Calculated properties

[PBEsol] Sn3Sr (space group Pm-3m) (remark: doubtful: it includes the strain energy of another functional's geometry): ΔH_f = -0.45 eV/atom
[LDA] YNbPd (space group I4mm) (remark: doubtful: it includes the strain energy of another functional's geometry): ΔH_f = -0.18 eV/atom
[PBEsol] AsGa6PSb4 (space group Cm): ΔH_f = -0.18 eV/atom
[PBE+D3(BJ)] Cl2N2SnZr (space group C2/m), 2D slab, 1L: ΔH_f = -1.06 eV/atom
[PBE] LaAgW2O8 (space group C2/m) (remark: doubtful: it includes the strain energy of another functional's geometry): ΔH_f = -2.24 eV/atom
[PBE] CsCl-type AlRu (remark: doubtful: it includes the strain energy of another functional's geometry): ΔH_f = -0.62 eV/atom; vs experiment: formation enthalpy -120 kJ/mol
[LDA] Li2TaNbO6 (space group R3) (remark: doubtful: it includes the strain energy of another functional's geometry): ΔH_f = -2.97 eV/atom
[PBEsol] Be2CaGe2 (space group P4/nmm): ΔH_f = -0.31 eV/atom
[PBEsol] Cu3Sn (space group P6_3/mmc): ΔH_f = -0.02 eV/atom; vs experiment: Cu3Sn (phase not stated): formation enthalpy -8 kcal/mol
[RPBE] S4Se3TeTi4 (space group P3m1), 2D slab, 1L (remark: doubtful: it includes the strain energy of another functional's geometry): ΔH_f = -1.15 eV/atom
[PBE+D3(BJ)] Cs3As2I9 (space group P-3m1) (remark: doubtful: it includes the strain energy of another functional's geometry): ΔH_f = -1.12 eV/atom
[r2SCAN] C54 Ge2Ti (remark: doubtful: it includes the strain energy of another functional's geometry): ΔH_f = -0.39 eV/atom
[PBE] GeSiO4 (space group Cc): ΔH_f = -2.18 eV/atom
[AM05] LiTiO2 (space group P4/mmm) (remark: doubtful: it includes the strain energy of another functional's geometry): ΔH_f = -2.60 eV/atom
[r²SCAN+rVV10] Al5Ni2PtRu2 (space group P4/mmm) (remark: doubtful: it includes the strain energy of another functional's geometry): ΔH_f = -0.76 eV/atom
[PBE+D3(BJ)] MoSeTe (space group Pm): ΔH_f = -0.47 eV/atom